Calculated properties

Q: What does GGA-PBEsol give for intermetallic MgHfZnGa (space group Pmmm) (+0.75% biaxial strain in the (010) plane)?
A: The lowest optical phonon at the zone centre (negative if imaginary) is 118.6 cm⁻¹.